According to r²SCAN ΔSCF on r²SCAN+rVV10 geometries, a Cl atom (bonded to C; one of 2 alike) of intact adsorbed CCl4 on pristine copper (111) substrate (at a coverage of 1.14/nm²) (remark: not checked against measurements; at best metastable, as a reacted form is lower) has a Cl 2p3/2 BE shift, initial-state part (adsorbate-free surface WF added, reference: Cl bonded to C in gas-phase CCl₄) of 1.01 eV.
According to r²SCAN ΔSCF on r²SCAN+rVV10 geometries, a Cl atom (in Cl3Ti; bonded to Ti) of reacted TiCl4 (split into Cl3Ti (on Ge and Si) and Cl (on Si)) on bare Si0.5Ge0.5(100), with buckled dimers (p(2×2)) (coverage 0.82 per nm²) (remark: not checked against measurements; one random arrangement of the alloy; other products may be lower) has an initial-state component of the Cl 2p3/2 binding energy shift with respect to Cl bound to Ti in gaseous TiCl₄ of -0.50 eV.
At the r²SCAN ΔSCF on r²SCAN+rVV10 geometries level, a Cl atom (bonded to Mo) of intact adsorbed MoCl5 on pristine rhodium (111) substrate (at a coverage of 1.01/nm²) (remark: not checked against measurements; includes a rearrangement of the slab) shows a Cl 2p3/2 BE shift, initial-state part (adsorbate-free surface WF added, reference: Cl bonded to H in gas-phase HCl) of -0.94 eV.